Calculated properties

Compound & System & Functional & Remark & Result \\
\hline
MeCpH adsorbed on Si-terminated PtSi(011) (axes b < a < c) & MeCpH: 1-methylcyclopentadiene & r2SCAN+rVV10//rev-vdW-DF2 & the same calculation in rev-vdW-DF2 missed its lab check & E$_{ads}$ (negative if bound) -2.57 eV; E$_{f}$ (vs. CH$_{4}$(g), H$_{2}$(g)) 4.74 eV \\
octafluorocyclobutane adsorbed on a free monolayer of WSe2 & coverage 0.66 per nm², intact & rev-vdW-DF2//r2SCAN+rVV10 & not checked against measurements & adsorption energy E$_{ads}$ (negative = exothermic) -0.27 eV \\
O2 adsorbed on Si-terminated Mo3Si(110) & - & r2SCAN+rVV10//rev-vdW-DF2 & the same calculation in rev-vdW-DF2 missed its lab check & E$_{ads}$ (negative if bound) -2.35 eV; E$_{f}$ (vs. H$_{2}$O(g), H$_{2}$(g)) 2.62 eV \\
SF$_{6}$ adsorbed on an α-cristobalite SiO$_{2}$(101) slab carrying 4.9 Si-CH$_{3}$ per nm² & molecular adsorption, coverage 0.61 nm⁻² & rev-vdW-DF2//r2SCAN+rVV10 & not checked against measurements & adsorption energy E$_{ads}$ (negative = exothermic) -0.17 eV \\
MeCHO adsorbed on hydroxylated monoclinic ZrO2(-111), with 4.5 bridging OH per nm² & coverage 0.75 per nm², intact & ωB97M-V//r2SCAN+rVV10 & not checked against measurements; a bond of the surface opens & adsorption energy E$_{ads}$ (negative = exothermic) -1.32 eV \\
adsorbed MoO$_{2}$Cl$_{2}$ on hydroxylated anatase-TiO$_{2}$(001), 4.7 terminal OH/nm² & molecular adsorption, coverage 0.78 nm⁻² & RPA@PBEsol//r2SCAN+rVV10 & not checked against measurements; distant slab atoms move, so it may depend on the cell's size; the real surface's reconstruction is left out & adsorption energy E$_{ads}$ (negative = exothermic) -1.11 eV \\
BH$_{2}$N(C(CH$_{3}$)(NCH$_{3}$))(CH$_{3}$) on Ru(10$\bar{1}$5) & - & rev-vdW-DF2 & this method missed its lab check & E$_{ads}$ (negative if bound) -3.63 eV; formation energy relative to BH$_{3}$(g), NH$_{3}$(g), CH$_{4}$(g) and H$_{2}$(g) -0.54 eV \\
HF on CsCl-structured RuSi(110), mixed Ru/Si termination & - & RPBE//rev-vdW-DF2 & the same calculation in rev-vdW-DF2 missed its lab check & E$_{ads}$ (negative if bound) -0.05 eV \\
acetic acid adsorbed on bare CoSi2(111), ending in a Si-Co-Si trilayer & molecular adsorption, coverage 0.91 nm⁻² & rev-vdW-DF2 & not checked against measurements; at best metastable, as a reacted form is lower in r2SCAN+rVV10 & adsorption energy E$_{ads}$ (negative = exothermic) -0.82 eV \\
HCl adsorption on NH$_{2}$- and H-covered Si(100)-2×1, one NH$_{2}$ and one H per dimer, all NH$_{2}$ on the same side of the row & molecular adsorption, coverage 0.85 nm⁻² & RPA@PBEsol//r2SCAN+rVV10 & not checked against measurements; at best metastable, as a reacted form is lower in r2SCAN+rVV10 & adsorption energy E$_{ads}$ (negative = exothermic) -0.15 eV \\
SiF$_{2}$ adsorbed on the Si-terminated Mo$_{5}$Si$_{3}$(110) surface & - & RPBE//rev-vdW-DF2 & the same calculation in rev-vdW-DF2 missed its lab check & E$_{ads}$ (negative if bound) -1.75 eV; formation energy referenced to gas-phase HF, SiH$_{4}$ and H$_{2}$ -2.64 eV \\
SiHMe3 adsorbed on bare AlN(10-10) & molecular adsorption, coverage 1.08 nm⁻² & HSE06-D3//r2SCAN+rVV10 & not checked against measurements; at best metastable, as a reacted form is lower in r2SCAN+rVV10 & adsorption energy E$_{ads}$ (negative = exothermic) -1.25 eV \\
FeCp2 adsorbed on hydroxylated α-Al2O3(0001), with 15.3 bridging OH per nm² & molecular adsorption, coverage 0.73 nm⁻² & rev-vdW-DF2//r2SCAN+rVV10 & not checked against measurements & adsorption energy E$_{ads}$ (negative = exothermic) -0.62 eV \\
Br-precovered Mo(110) (6.2 Br per nm²) with adsorbed BH$_{3}$ & slab cell with a surface area of 1.12 nm² & rev-vdW-DF2 & this method missed its lab check on clean surfaces & E$_{ads}$ (negative if bound) -2.31 eV; change in E$_{ads}$ with respect to the pristine surface (positive = less strongly bound) 0.66 eV \\
AlF adsorbed on Al-terminated γ-TiAl(110) & - & rev-vdW-DF2 & this method missed its lab check & E$_{ads}$ (negative if bound) -2.10 eV; formation energy referenced to solid Al and gas-phase HF and H$_{2}$ -2.05 eV \\
Hf(OtBu)4 adsorbed on hydroxylated monoclinic HfO2(-111), with 2.3 terminal OH and 2.3 bridging OH per nm² & molecular adsorption, coverage 0.57 nm⁻² & ωB97M-V//r2SCAN+rVV10 & not checked against measurements & adsorption energy E$_{ads}$ (negative = exothermic) -3.48 eV \\
NH$_{2}$ on Si$_{0.5}$Ge$_{0.5}$(100) whose Si–Ge dimers carry OH on Si and H on Ge, alternating sides along the row & molecular adsorption, coverage 0.82 nm⁻² & HSE06-D3//r2SCAN+rVV10 & not checked against measurements; one random arrangement of the alloy; at best metastable, as a reacted form is lower in r2SCAN+rVV10; a bond of the surface opens & adsorption energy E$_{ads}$ (negative = exothermic) -2.14 eV \\
Zr(NMe2)4 adsorbed on TiN(111), with a full layer of O in the places of the next N, and H on one O in three & molecular adsorption, coverage 0.62 nm⁻² & r2SCAN+rVV10 & not checked against measurements; an idealized termination; at best metastable, as a reacted form is lower in r2SCAN+rVV10 & adsorption energy E$_{ads}$ (negative = exothermic) -0.92 eV \\
AlCl₃ on the clean bixbyite Y₂O₃(111) surface & associative (non-dissociative) adsorption at 0.52 nm⁻² & RPA+rSE@PBEsol//r2SCAN+rVV10 & not checked against measurements; counts from the monomer, though the vapour can be largely dimers; at best metastable, as a reacted form is lower in r2SCAN+rVV10 & adsorption energy E$_{ads}$ (negative = exothermic) -3.91 eV \\
Ni(iPr-amd)2 adsorbed on Ni-terminated δ-Ni2Si(100) (axes b < a < c) & iPr-amd: N,N'-diisopropylacetamidinate & rev-vdW-DF2 & this method missed its lab check & E$_{ads}$ (negative if bound) -3.20 eV; energy of formation from Ni(s), CH$_{4}$(g), NH$_{3}$(g) and H$_{2}$(g) 11.79 eV \\
SiMe4 adsorbed on β-Si3N4(0001) with 6.0 NH2 and 6.0 NH per nm² & molecular adsorption, coverage 0.67 nm⁻² & rev-vdW-DF2//r2SCAN+rVV10 & not checked against measurements & adsorption energy E$_{ads}$ (negative = exothermic) -0.36 eV \\
TaCl5 adsorbed on bare Ge(100), with buckled dimers (p(2×2)) & coverage 0.78 per nm², intact & RPBE-D3//r2SCAN+rVV10 & the same calculation in r2SCAN+rVV10 missed its lab check & adsorption energy E$_{ads}$ (negative = exothermic) -1.41 eV \\
XeF$_{2}$ on the hydroxylated (0001) surface of hexagonal La$_{2}$O$_{3}$ carrying 10.0 OH groups per nm² & molecular adsorption, coverage 0.83 nm⁻² & HSE06-D3//r2SCAN+rVV10 & not checked against measurements; one of several forms of this termination; the surface is metastable, as it has a lower form; at best metastable, as a reacted form is lower in r2SCAN+rVV10 & adsorption energy E$_{ads}$ (negative = exothermic) -0.48 eV \\
SiH3(NiPr2) adsorbed on bare NiSi(010), in the setting Pnma, whose b is the shortest axis & coverage 0.89 per nm², intact & rev-vdW-DF2 & not checked against measurements; may include a relaxation of the slab itself; the thin slab distorts; the surface is metastable, as it has a lower form & adsorption energy E$_{ads}$ (negative = exothermic) -1.47 eV \\